Simulation summary

monoclinic ZrO2 (space group P21/c), F on O's site next to Ga on Zr's site, charge +1, spin 1/2, on the O site with 3 Zr at a mean 2.09 Å, about C1 symmetry, nucleus: O with 1 Ga at 2.12 Å and 2 Zr at 2.30 to 2.33 Å, with the most spin / PBEsol on HSE06 geometries (remark: a lower, rearranged state exists) / ¹⁷O hyperfine coupling (Axx + Ayy + Azz)/3 -23.8 MHz / uniaxial hyperfine constant b of the oxygen-17 nucleus (A∥ = a + 2b) -90.1 MHz / ¹⁷O CQ -8.81 MHz / atomic spin population (Voronoi partitioning) 0.627 electrons
Al2O3/GaAs(001) stack (As-terminated substrate), As atom (bonded to 1 As at 2.48 Å, 2 Ga at 2.49 to 2.52 Å and 1 Al at 2.77 Å; 0.0 Å from the defect's centre; 1.0 Å into the GaAs from the interface) at an As dangling bond (backed by two Ga and one Al) (charge +1; 1.0 Å into the GaAs from the interface) in a stack / PBEsol ΔSCF on HSE06 geometries (remark: atoms' shifts narrowly missed their lab check; one small model of the interface) / As 3d core-level shift relative to the mean binding energy inside defect-free GaAs 0.31 eV / ΔE_init(As 3d) relative to the mean binding energy inside defect-free GaAs 0.32 eV / final-state shift ΔE_fin(As 3d) relative to the defect-free GaAs interior mean -0.01 eV